Calculated properties

## arsenic replacing silicon at site 3 (surrounded by 4 Ti and 2 Si) in atomic plane 1 of sample 7 of an amorphous Ti0.50Si0.50 contact on silicon
HSE06+SOC results
ΔE_seg (bulk reference): -1.29 eV
change in n-type Schottky barrier height: -0.04 eV

## silicon contacted by amorphous Ti0.50Si0.50 (sample 14) with S in place of Si at site 1 of plane 2 (4 neighboring Si atoms)
r2SCAN (our DFT code, unrelaxed, k points: 4) results
ΔE_seg (bulk reference): -1.50 eV
change in n-type Schottky barrier height: -0.260 eV

## interstitial As in the amorphous film of an a-Ti0.50(Si,Ge)0.50/Si0.5Ge0.5 contact (site 3, 3 Ti, 2 Ge and 2 Si neighbors, sample 17)
r2SCAN (VASP, relaxed, force limit: 0.01) results
ΔE_seg (bulk reference): -0.72 eV
change in n-type Schottky barrier height: 0.132 eV
dopant-induced volume change: 16.5 Å^3

## substitutional Al on Ge site 2, coordinated by 3 Ti, 2 Ge and 1 Si, in atomic layer 1 of the Si0.5Ge0.5/amorphous Ti0.50(Si,Ge)0.50 interface (sample 10)
HSE06+SOC results
ΔE_seg (bulk reference): -0.51 eV
change in n-type Schottky barrier height: 0.071 eV

## Ga_Ge at the a-Ti0.50(Si,Ge)0.50/Si0.5Ge0.5 contact (plane 5, site 3, 1 Ge + 3 Si neighbours, sample 4)
HSE06+SOC results
ΔE_seg (bulk reference): -0.48 eV
change in n-type Schottky barrier height: 0.774 eV

## boron replacing silicon at site 1 (surrounded by 1 Ti and 4 Si) in atomic plane 1 of sample 4 of an amorphous Ti0.50Si0.50 contact on silicon
HSE06+SOC results
ΔE_seg (bulk reference): -0.81 eV
change in n-type Schottky barrier height: 0.08 eV

## sample 4 of Si0.5Ge0.5 contacted by amorphous Ti0.33(Si,Ge)0.67 with the Si atom at site 2 of plane 3 (adjacent to 1 Ge and 3 Si) replaced by Se
HSE06+SOC results
ΔE_seg (bulk reference): -1.04 eV
change in n-type Schottky barrier height: -0.206 eV

## silicon contacted by amorphous Ti0.50Si0.50 (sample 17) with Sb in place of Si at site 1 of plane 3 (4 neighboring Si atoms)
HSE06+SOC results
ΔE_seg (bulk reference): -0.45 eV
change in n-type Schottky barrier height: -0.428 eV

## C for Ge in the film (site 11, with 6 Ti and 2 Si as neighbours) at a contact of amorphous Ti0.50(Si,Ge)0.50 on Si0.5Ge0.5, sample 10
HSE06+SOC results
ΔE_seg (bulk reference): -0.24 eV
change in n-type Schottky barrier height: -0.05 eV

## Ge-site S impurity in the a-Ti0.62(Si,Ge)0.38 contact layer on Si0.5Ge0.5 (sample 4, site 6, coordination shell: 7 Ti, 2 Si)
r2SCAN (VASP, unrelaxed, k points: 4) results
ΔE_seg (bulk reference): -2.48 eV
change in n-type Schottky barrier height: -0.014 eV

## Se for Si in plane 4 (site 6, with 4 Si as neighbours) at a contact of amorphous Ti0.50Si0.50 on Si, wide sample 8
HSE06+SOC results
ΔE_seg (bulk reference): -1.52 eV
change in n-type Schottky barrier height: -0.446 eV

## silicon contacted by amorphous Pt0.50Si0.50 (sample 4) with Sb in place of Si at site 1 of plane 2 (4 neighboring Si atoms)
r2SCAN (VASP, relaxed, k points: 4, spin orbit: False) results
ΔE_seg (bulk reference): -0.98 eV
change in n-type Schottky barrier height: -0.376 eV
dopant-induced volume change: 7.98 Å^3

## In for Si in plane 2 (site 1, with 1 Ge and 3 Si as neighbours) at a contact of amorphous Ti0.33(Si,Ge)0.67 on Si0.5Ge0.5, sample 4
HSE06+SOC results
ΔE_seg (bulk reference): -1.26 eV
change in n-type Schottky barrier height: 0.230 eV

## gallium replacing silicon at site 2 (surrounded by 1 Ti and 4 Si) in atomic plane 2 of sample 7 of an amorphous Ti0.50Si0.50 contact on silicon
HSE06+SOC results
ΔE_seg (bulk reference): -0.99 eV
change in n-type Schottky barrier height: 0.122 eV

## B_Ge at the a-Ti0.50(Si,Ge)0.50/Si0.5Ge0.5 contact (plane 3, site 3, 2 Ge + 2 Si neighbours, sample 3)
HSE06 (our DFT code, unrelaxed) results
ΔE_seg (bulk reference): -0.2 eV
change in n-type Schottky barrier height: 0.509 eV

## P for Si in plane 1 (site 3, with 4 Ti and 2 Si as neighbours) at a contact of amorphous Ti0.50(Si,Ge)0.50 on Si0.5Ge0.5, sample 6
r2SCAN (VASP, relaxed, force limit: 0.01) results
ΔE_seg (bulk reference): -1.54 eV
change in n-type Schottky barrier height: 0.001 eV
dopant-induced volume change: -2.70 Å^3